PET-OMat-S (machine-learned potential) predicts that a neutral Se-on-Ir antisite defect in La₈Ir₃Te₄Se (space group R-3m) (32-atom cell, from the pure elements) has an energy of formation of -2.71 eV. DFT (r2SCAN) gives the (001) surface of Ta₂MoO₆ (space group P4₂/mnm) (17.0 Å film) a vacuum work function of 3.52 eV. HSE12 gives Ru substituting for Ni (next to 3 Ge, 3 Ni, 1 Pt and 3 Si) in Pt3Ni5Ge3Si5 (space group Cm) (1 in 10) an average DOS within approximately ±0.4 eV of the Fermi level of 0.195 states/eV per atom. DFT (PBEsol) predicts that the (10-10) surface of ZrAuIn (space group P-62m) (12.4 Å film) has a vacuum work function of 4.04 eV. HISS predicts that ZrFe₄Al₈ (space group I4/mmm) has an average DOS within approximately ±0.4 eV of the Fermi level of 0.285 states/eV per atom, an electron spin polarization in an energy window around EF of -19.65 % and a highest spin magnetic moment among all atomic sites of 2.545 Bohr magnetons. DFT (r2SCAN) predicts that Si replacing Ge in antiperovskite Ca₃GeN (1 in 8) has a ΔE_sub of 0.57 eV. hybrid DFT (HSE06) gives the (11-20) surface of CaZnGe (space group P6₃/mmc) (6.4 Å film) a calculated band gap Eg of 0.00 eV. r2SCAN+D4 predicts that the (11-20) surface of LuLaO2 (space group R-3m) (5.1 Å film) has an average DOS within approximately ±0.2 eV of the Fermi level of 0.494 states/eV per atom. TASK gives the (10-11) surface of V4Pt (space group R-3m) (10.5 Å film) a vacuum work function of 2.91 eV. DFT (r2SCAN) predicts that Y₄Po₃Te (space group Pm-3m) has a formation energy per atom of -1.23 eV per atom. DFT (r2SCAN) predicts that Ag replacing Cu in Pt₂CuAl (space group P4/mmm) (1 in 8) has a ΔE_sub of 0.91 eV. BEEF-vdW predicts that the (001) surface of ZrNiSi (space group I4/mmm) (12.9 Å film) (remark: doubtful: it includes the strain energy of another functional's geometry) has a surface energy of 1.93 J m⁻².